Calculated properties

a-SiO₂ surface with OH coverage of 4.1 nm⁻², etch step (*O)2Si(OH)2 + HCOOH(g) → (*O)Si(OCHO)(OH)2 + *OH (HCOOH breaking the Si-O back bond; once the site has reacted with 1 H2O), at the Si that starts bonded to O at 1.61, O at 1.63, O at 1.63 and O at 1.63 Å, whose 1.63 Å bond breaks, 1.45 nm² cell; transition-state theory on HSE06-D3(BJ)//r2SCAN+rVV10 with a ωB97M-V cluster correction (remark: r2SCAN+rVV10 missed its lab check on barriers; one patch of a glass that a learned potential made; one site of one small amorphous model; the surface is metastable, as it has a lower form); log₁₀ of the barrier-crossing rate (s⁻¹ per free site) from the gas phase at 250 °C and 1 Torr: -5.7; log₁₀ of the barrier-crossing rate (s⁻¹ per free site) from the gas phase at 600 °C and 1 Torr: -3.0; log10 of the elementary-step rate constant in s⁻¹ from the adsorbed state at T = 25 °C: -11.8; log10 of the elementary-step rate constant in s⁻¹ from the adsorbed state at T = 250 °C: -1.5; log10 of the elementary-step rate constant in s⁻¹ from the adsorbed state at T = 600 °C: 4.0
reaction AsO₂Br(g) + e⁻ → AsOBr⁺(g) + O(g) + 2e⁻; ωB97M-V//ωB97X-D3(BJ) (remark: not checked against measurements; unsure, as CCSD(T) disagrees); thermochemical onset at 0 K: 13.13 eV